Simulation summary

Q: What does DFT-HSE06 give for AlNbO4 (P2/c)?
A: The theoretical energy band gap is 4.75 eV.

Task: estimate the rev-vdW-DF2 result for C1 Nb1 Se2 Ta1 (#156).
Answer: electronic density of states near the Fermi level (within about 0.2 eV) 0.196 states/eV per atom, polycrystalline shear modulus in the Voigt-Reuss-Hill approximation 45.49 GPa, Young's modulus E in the Hill approximation 111.3 GPa, elastic stiffness c11 250.3 GPa, elastic stiffness c12 48.06 GPa and elastic stiffness c13 17.99 GPa

Q: What does DFT-r2SCAN give for Ge1 Ru5 Si4 (#123)?
A: The ΔEf is -0.56 eV per atom.

Task: estimate the DFT-PBEsol result for Ir1 Pt1 Rh1 Ti1 (#47) (uniaxially strained by -1.5% along [100]).
Answer: average volume per atom 14.1 Å³/atom